Calculated properties

With HSE06-D3(BJ)//r2SCAN+rVV10, we obtain for the reaction O-H* + VCp2 → O-V(C5H5)* + CpH (first ligand exchange) on α-cristobalite SiO<sub>2</sub>(101) with 4.9 Q3 silanols (single Si-OH) per nm² (1.63 nm² cell) (remark: not checked against measurements) an adsorption energy before reaction (negative if bound) of -0.82 eV and a reaction energy (from the separated reactants to the separated products, at the best site found) of 0.36 eV. With HSE06-D3(BJ)//r2SCAN+rVV10, we obtain for the reaction GeH4(g) + NH2* → NH(GeH3)* + H2(g) (exchange with a surface group; the two bonds swap partners) at a surface Ga atom on otherwise unpassivated GaN(10-10) surface (a neighbouring N bears H, 1.32 nm² cell) (remark: not checked against measurements) an adsorption energy before reaction (negative if bound) of -0.61 eV, a reaction energy (from the separated reactants to the separated products) of -0.27 eV, a reaction energy (from the separated reactants to the adsorbed products, before desorption) of -0.46 eV and a desorption energy of the gaseous product of 0.19 eV. Calculations on the ligand transfer F* + Ga(NMe2)3 → NMe2* + GaF(NMe2)2, which hands NMe2 to a top Ga atom (originally bonded to 3 F and 2 O) on fluorinated β-Ga<sub>2</sub>O<sub>3</sub>(010) with 11.6×10¹⁴ F/cm² (1.37 nm² cell) with RPBE//r2SCAN+rVV10 (remark: not checked against measurements; the surface is metastable, as it has a lower form) yield an adsorption energy before reaction (negative if bound) of -1.18 eV, a reaction energy (from the separated reactants to the separated products) of -0.89 eV, a reaction energy (from the separated reactants to the adsorbed products, before desorption) of -1.06 eV and a desorption energy of the gaseous product of 0.17 eV. With ωB97M-V//r2SCAN+rVV10, we obtain for the reaction O-H* + Cu(acac)2 → O-Cu(acac)* + Hacac (first ligand exchange) on hydroxylated α-Al2O3(0001), with 15.3 bridging OH per nm² (1.37 nm² cell) (remark: not checked against measurements) an adsorption energy before reaction (negative if bound) of -2.00 eV, a reaction energy (from the separated reactants to the separated products) of 0.34 eV, a reaction energy (from the separated reactants to the separated products, at the best site found) of -0.08 eV, a reaction energy (from the separated reactants to the adsorbed products, before desorption) of -0.77 eV and a desorption energy of the gaseous product of 1.11 eV. Calculations on the etch step NF3(g) → F (on 1 C) + NF2 (near the surface, with no covalent bond to it) (NF3 breaking its N-F bond) on bare diamond(100) with symmetric dimers (2×1) (1.01 nm² cell) with HSE06-D3(BJ)//r2SCAN+rVV10 (remark: not checked against measurements; r2SCAN+rVV10's magnetism here may be an artefact) yield an adsorption energy before reaction (negative if bound) of -0.10 eV. With ωB97M-V//r2SCAN+rVV10, we obtain for the ligand transfer O* + SF4 → O-SF3* + F*, which hands F to a top Ni atom (originally bonded to 5 O) on pristine NiO(100) surface (1.38 nm² cell) (remark: not checked against measurements) an adsorption energy before reaction (negative if bound) of -0.88 eV and a reaction energy (from the separated reactants to the product) of -0.56 eV. With rev-vdW-DF2//r2SCAN+rVV10, we obtain for the ligand transfer F* + SiHCl(CH3)2 → Cl* + SiHF(CH3)2, which hands Cl to a top Pb atom (originally bonded to 7 F) on β-PbF<sub>2</sub> (111) facet (1.35 nm² cell) (remark: not checked against measurements) an adsorption energy before reaction (negative if bound) of -0.36 eV. Calculations on the etch step CHF3(g) → CHF2 (on 2 Cu) + F (on 2 Cu) (CHF3 breaking its C-F bond) on pristine Cu(110) surface (1.08 nm² cell) with RPBE//r2SCAN+rVV10 (remark: not checked against measurements) yield an adsorption energy before reaction (negative if bound) of 0.23 eV and a reaction energy (from the separated reactants to the product) of 0.37 eV. With HSE06-D3(BJ)//r2SCAN+rVV10, we obtain for the reaction O-Y(C5H5)2* + H2O → O-Y(C5H5)(OH)* + CpH (co-reactant's ligand exchange; following O-H* + YCp3 → O-Y(C5H5)2* + CpH; the grafted Y is bonded to one O and one OH of the surface) on hydroxylated bixbyite Y2O3(111), with 3.1 bridging OH per nm² (1.94 nm² cell) (remark: not checked against measurements) an adsorption energy before reaction (negative if bound) of -1.06 eV, a reaction energy (from the separated reactants to the separated products) of 0.22 eV, a reaction energy (from the separated reactants to the separated products, at the best site found) of -0.09 eV, a reaction energy (from the separated reactants to the adsorbed products, before desorption) of -0.34 eV and a desorption energy of the gaseous product of 0.56 eV. Calculations on the reaction GaCl3(g) + NH2* → NH(GaCl2)* + HCl(g) (exchange with a surface group; the two bonds swap partners) at a surface Al atom on otherwise clean AlN(10-10) (a neighbouring N bears H, 1.23 nm² cell) with r2SCAN+rVV10 (remark: not checked against measurements; the reference surface relaxed to a lower form; the surface rearranged as it relaxed) yield an adsorption energy before reaction (negative if bound) of -3.83 eV and a reaction energy (from the separated reactants to the separated products) of -1.22 eV. Calculations on the etch step H2O2(g) → H2O (near the surface, with no covalent bond to it) + O (on the site's neighbour Si and a further Si), with the surface's Si-Si and P-Si parted (the first reaction of H2O2 near the Si-Si back bond of (*Si)2(*SiH)SiH; doped with P; P in place of a subsurface Si, two bonds from the site) on Si(100)-(2×1):H with one H per dimer atom (1.18 nm² cell) with HSE06-D3(BJ)//r2SCAN+rVV10 (remark: not checked against measurements; a state is metallic, and so sensitive to the k-mesh; its electronic state is in doubt) yield an adsorption energy before reaction (negative if bound) of -0.27 eV. Calculations on the reaction GeH3Cl(g) → GeH3* + Cl* (dissociative adsorption; GeH3 goes to the Ge rest atom and Cl to the Ge adatom) at an adatom and the nearest rest atom (bare Ge and bare Ge) on 2×2 adatom structure of clean Ge(111) (1.66 nm² cell) with RPBE//r2SCAN+rVV10 (remark: not checked against measurements) yield an adsorption energy before reaction (negative if bound) of 0.19 eV and a reaction energy (from the separated reactants to the product) of -0.75 eV. With HSE06-D3(BJ)//r2SCAN+rVV10, we obtain for the etch step Cl2(g) → Cl (near the surface, with no covalent bond to it) + Cl (on the site's own Si), with the surface's Si-Cl parted, which frees Cl, where Cl isn't free, but shares its unpaired electron with Cl, 2.6 Å away (the first reaction of Cl2 near the Si-N back bond (to *N) of (*N)2(*NH)SiCl) on β-Si3N4(0001) with 6.0 Cl and 6.0 NH per nm² (1.50 nm² cell) (remark: not checked against measurements) an adsorption energy before reaction (negative if bound) of -0.23 eV and a reaction energy (from the separated reactants to the product) of 2.07 eV. Calculations on the etch step CF4(g) → CF (on 3 Nb) + 3 F (each on 3 Nb) (CF4 breaking its C-F bond) on pristine Nb(110) surface (1.23 nm² cell) with RPBE//r2SCAN+rVV10 (remark: not checked against measurements) yield an adsorption energy before reaction (negative if bound) of 0.10 eV and a reaction energy (from the separated reactants to the product) of -5.70 eV. Calculations on the reaction H2(g) + Cl* → H* + HCl(g) (exchange with a surface group; the molecule's H atom bonds to the surface group's Cl atom, and the rest of the molecule stays on the surface) at a surface Ga atom on otherwise unpassivated GaSb(110) surface (a neighbouring Sb bears H, 1.58 nm² cell) with r2SCAN+rVV10 (remark: not checked against measurements) yield an adsorption energy before reaction (negative if bound) of -0.09 eV, a reaction energy (from the separated reactants to the separated products) of 1.16 eV, a reaction energy (from the separated reactants to the adsorbed products, before desorption) of 0.64 eV and a desorption energy of the gaseous product of 0.52 eV. Calculations on the reaction Ga(CH3)3(g) → Ga(CH3)2* + CH3* (dissociative adsorption; Ga(CH3)2 goes to the P atom and CH3 to the Ga atom) at two bonded surface atoms (bare Ga and bare P) on clean GaAs(110) (1.35 nm² cell) with ωB97M-V//r2SCAN+rVV10 (remark: not checked against measurements) yield an adsorption energy before reaction (negative if bound) of -1.06 eV and a reaction energy (from the separated reactants to the product) of -1.64 eV. Calculations on the etch step CCl4(g) → CCl3 (on 3 Ni) + Cl (on 3 Ni), where the CCl3 is held only through its Cl, with no bond from its C to the surface (CCl4 breaking its C-Cl bond) on pristine Ni(111) surface (0.83 nm² cell) with r2SCAN+rVV10 (remark: not checked against measurements) yield an adsorption energy before reaction (negative if bound) of -1.00 eV. With RPBE//r2SCAN+rVV10, we obtain for the etch step CHF3(g) → CHF2 (on 1 La and 1 O) + F (on 3 La), with the surface's La-O formed (CHF3 breaking its C-F bond) on bare hexagonal La<sub>2</sub>O<sub>3</sub>(0001) (1.20 nm² cell) (remark: not checked against measurements) an adsorption energy before reaction (negative if bound) of 0.10 eV and a reaction energy (from the separated reactants to the product) of -1.08 eV. With r2SCAN+rVV10, we obtain for the etch step CH2F2(g) → CH2F (on 1 O and 1 Zn) + F (on 1 Zn), with the surface's Zn-O formed, and Zn-O parted (CH2F2 breaking its C-F bond) on bare wurtzite ZnO(10-10) (1.34 nm² cell) (remark: not checked against measurements) an adsorption energy before reaction (negative if bound) of -0.72 eV and a reaction energy (from the separated reactants to the product) of -1.63 eV. Calculations on the ligand transfer Cl* + SiI(CH3)3 → I* + SiCl(CH3)3, which hands I to a top Cu atom (originally bonded to 3 Cl) on (110) surface of CuCl (1.60 nm² cell) with HSE06-D3(BJ)//r2SCAN+rVV10 (remark: not checked against measurements; the whole slab distorted, so it may not be the real surface) yield an adsorption energy before reaction (negative if bound) of -0.96 eV, a reaction energy (from the separated reactants to the separated products) of -0.64 eV, a reaction energy (from the separated reactants to the adsorbed products, before desorption) of -0.68 eV, a desorption energy of the gaseous product of 0.03 eV and a reaction energy (from the separated reactants to the separated products, in the surface's lowest form found) of -0.76 eV. Calculations on the reaction O-GaCl2* + H2O → O-GaCl(OH)* + HCl (co-reactant's ligand exchange; following O-H* + GaCl3 → O-GaCl2* + HCl; the grafted Ga is bonded to one O and one OH of the surface) on hydroxylated rutile SnO<sub>2</sub> (110) surface with terminal and bridging OH densities of 4.7 and 4.7 nm⁻² respectively (1.29 nm² cell) with HSE06-D3(BJ)//r2SCAN+rVV10 (remark: not checked against measurements; sensitive to the slab's thickness) yield an adsorption energy before reaction (negative if bound) of -0.78 eV, a reaction energy (from the separated reactants to the separated products) of 0.45 eV, a reaction energy (from the separated reactants to the separated products, at the best site found) of 0.33 eV, a reaction energy (from the separated reactants to the adsorbed products, before desorption) of 0.20 eV and a desorption energy of the gaseous product of 0.25 eV. Calculations on the etch step (*O)Si(OH)3 + H2O(g) → *OH + Si(OH)4(g) (H2O breaking the last Si-O back bond; once the site has reacted with 2 H2O) on a-Si<sub>2</sub>N<sub>2</sub>O (1.7 NH<sub>2</sub> nm⁻², 3.4 OH nm⁻², 3.4 NH nm⁻²) (at the Si that starts bonded to O at 1.62, O at 1.62, O at 1.63 and O at 1.63 Å, whose 1.62 Å bond breaks, 1.18 nm² cell) with r2SCAN+rVV10 (remark: not checked against measurements; one patch of a glass that a learned potential made; one site of one small amorphous model; the surface is metastable, as it has a lower form) yield an adsorption energy before reaction (negative if bound) of -0.61 eV. Calculations on the reaction SiH4(g) → SiH3* + H* (dissociative adsorption; SiH3 goes to the P atom and H to the In atom) at two top atoms that face each other across a trough (bare In and bare P) on clean (110) InP (1.47 nm² cell) with HSE06-D3(BJ)//r2SCAN+rVV10 (remark: not checked against measurements) yield an adsorption energy before reaction (negative if bound) of -0.45 eV and a reaction energy (from the separated reactants to the product) of -0.48 eV. With rev-vdW-DF2//r2SCAN+rVV10, we obtain for the reaction Si2H6(g) → SiH3* + SiH3* (dissociative adsorption; SiH3 goes to the In atom and SiH3 to the As atom) at two bonded surface atoms (bare In and bare As) on clean InAs (110) facet (1.57 nm² cell) (remark: not checked against measurements) an adsorption energy before reaction (negative if bound) of -0.48 eV and a reaction energy (from the separated reactants to the product) of -0.78 eV.